Calculated properties

aluminium (Fm-3m), substitutional Ta on the Al site at the 1/2⟨110⟩ 60° dislocation, dislocation with b = 1/2⟨110⟩ lying along ⟨110⟩ in the (111) slip plane, defect–image distance 8.5 Å along the line by PBEsol → dNN(Ta) in the bulk 2.8 angstrom, Löwdin charge of Ta in the bulk 0.02 e
elemental rhodium (Fm-3m), substitutional Ta on the Rh site at the 1/2⟨110⟩ 60° dislocation, dislocation with b = 1/2⟨110⟩ lying along ⟨110⟩ in the (111) slip plane, defect–image distance 8.0 Å along the line by PBEsol → dNN(Ta) in the bulk 2.65 angstrom, Löwdin charge of Ta in the bulk 0.23 e
Zr (P63/mmc), Ta on Zr's site at the I2 stacking fault on (0001) by r2SCAN → shortest interatomic distance from Ta at the site adjacent to the fault plane (closest site) 3.128 angstrom, dNN(Ta) far from the fault 3.131 angstrom, defect relaxation volume away from the fault, in the bulk-like region -6.1 Å³